DFT results

Q: What does r²SCAN, with independent particles give for rhombohedral Y2Zn17 [R-3m, No. 166]?
A: The imaginary part of the film's refractive index at 365 nm is 3.96 and the Re(ñ) of the film at 365 nm is 1.95.

Task: estimate the harmonic phonons (r²SCAN, with PBEsol+U's Born charges) result for CoPt3O6 [Cmmm].
Answer: min ω_opt(Γ) (r2SCAN, < 0 if imaginary) 105 cm-1, r2SCAN frequency of the highest-lying Γ phonon before the LO-TO correction 738 cm-1, DFT (r2SCAN) frequency of the lowest-lying period-doubling lattice mode (imaginary taken as negative) 50 cm-1, softest unstable phonon frequency calculated with the r2SCAN functional (negative, or 0 if there is none) 0 cm-1, highest phonon frequency calculated with r2SCAN 777 cm-1 and ⟨ω_ph⟩ (r2SCAN) 393 cm-1

Task: estimate the HSE06 hybrid DFT result for monoclinic Sr2TmTaO6 [P21/c, No. 14] (remark: 4f moments left out).
Answer: magnetization M 0.00 Bohr magnetons per atom

Q: What does PBEsol+DMFT at 600 K with no U on the anions give for orthorhombic Mn2V3O8 [Pca21, No. 29] (double counting: following, bands: pbesol, kelvin: 600, wavelength: 633) (remark: as a metal, which may be false)?
A: The paramagnetic band gap in the DMFT optical calculation is 0.0 eV, the reflectance at a wavelength of 633 nm from dynamical mean-field theory is 16 %, the optical absorption coefficient α at λ = 633 nm (DMFT) is 11.3 per μm, the DMFT optical conductivity integrated up to 0.5 eV, normalized to the band-structure value is 19 %, the DMFT-calculated solar-weighted absorptance of the optically smooth metal is 80 % and the daylight transmittance of a 10 nm film of the metal from dynamical mean-field theory is 76 %.

Q: What does r²SCAN+rVV10 give for thorite (thorium(IV) silicate)?
A: The bulk modulus K is 183 GPa.

Task: estimate the r2SCAN meta-GGA result for trigonal Ni4Ta2O9 [P-3c1, No. 165].
Answer: calculated VBM–CBM gap 2.53 eV

Q: What does r2SCAN meta-GGA give for monoclinic Y4In2O [P21/m, No. 11] (remark: the magnetic order is undecided)?
A: The maximum on-site magnetic moment is 0.04 μB, the J_s is 0.02 T and the absolute spin polarisation at the Fermi level is 32 %.

Task: estimate the r2SCAN meta-GGA result for CoGe2 [Fm-3m].
Answer: spread of the SC gap Δ(k) over the FS (r2SCAN, incl. any SOC correction) 62 %, clean-limit London penetration depth (r2SCAN, with any spin-orbit correction) 43 nm, r2SCAN superconducting coherence length in the clean limit, including any spin-orbit correction 304 nm, λ_ep⟨(ħω)²⟩ in r²SCAN, including any correction for spin–orbit coupling 200 meV², α²F-weighted log-average phonon energy from r2SCAN, including any correction for SOC 15.6 meV and defect-free depairing current density j_dp 17.7 MA/cm²

Task: estimate the r2SCAN meta-GGA result for tetragonal GdRuSn [P4/nmm, No. 129].
Answer: magnetization M 0.00 Bohr magnetons per atom

Task: estimate the r²SCAN+rVV10 result for cubic ZnSc2Se4 [Fd-3m, No. 227].
Answer: volumetric mass density 4.76 g/cm3, energy relative to the most stable decomposition products 14 meV atom⁻¹ and cohesive energy of the solid 4.62 eV/atom

Task: estimate the r2SCAN meta-GGA result for the (0001) surface of Mn2AlCr3Se8 [R-3m].
Answer: surface energy per unit area 0.76 J/m2

Task: estimate the r²SCAN+rVV10, for the best-conducting or the mean polarisation result for HgGe2Sb2 [R-3m] (remark: above a zero of ε1 at 1.34 eV that is too damped to count).
Answer: ħω_p of the lowest plasmon (most conductive polarisation or polarisation average) 14.30 eV

Q: What does r2SCAN meta-GGA give for monoclinic CoPd5 [C2/m, No. 12]?
A: The maximum on-site magnetic moment is 2.37 μB, the J_s is 0.49 T, the absolute spin polarisation at the Fermi level is 68 % and the lowest energy among non-FM spin configurations, referenced to FM is 49 meV per magnetic atom.

Q: What does r2SCAN meta-GGA give for hexagonal YPtIn [P-62m, No. 189]?
A: The shear modulus is 37 GPa and the tensile modulus is 99 GPa.

Task: estimate the r2SCAN meta-GGA result for tetragonal DyRh2Si2 [P4/nmm, No. 129].
Answer: volumetric mass density 8.63 g/cm3, energy relative to the most stable decomposition products 68 meV atom⁻¹ and electronic DOS g(E_F) 0.52 per eV per atom

Q: What does r2SCAN meta-GGA give for NaSrAs [P-62m]?
A: The calculated VBM–CBM gap is 1.46 eV.

Q: What does r²SCAN, from the Fermi surface give for tetragonal Ni6GaAs [P4/mmm, No. 123]?
A: The average plasma frequency ω_p is 2.14 eV.

Task: estimate the HSE06 hybrid DFT result for monoclinic Ga3BN4 [Cm, No. 8].
Answer: calculated VBM–CBM gap 3.64 eV

Q: What does G0W0 from r²SCAN give for orthorhombic Bi2Ga4O9 [Pbam, No. 55]?
A: The offset of the lowest direct bandgap above the fundamental bandgap in one-shot GW before excitonic corrections is 0.03 eV.

Q: What does a search for hops corrected in HSE06 (with a learned potential, which alone relaxed some or all structures) give for Mg2ZnO3 [P-3m1] (ion: Mg, by: vacancy, directions: 1)?
A: The Mg vacancy migration barrier along the lowest-energy path (HSE06) is 2.08 eV.

Task: estimate the r²SCAN+rVV10 result for trigonal BaMg5Sb4 [P-3m1, No. 164].
Answer: cell volume per atom 29.0 Å³/atom

Task: estimate the r2SCAN meta-GGA result for ScTi3N4 [Cmmm].
Answer: bulk modulus K 274 GPa

Task: estimate the r2SCAN meta-GGA result for hexagonal ThCo2Ga3 [P6/mmm, No. 191].
Answer: formation enthalpy -0.38 eV/atom

Q: What does r2SCAN meta-GGA give for monoclinic Sc6Co2H [P21/c, No. 14]?
A: The shear modulus is 26 GPa and the tensile modulus is 70 GPa.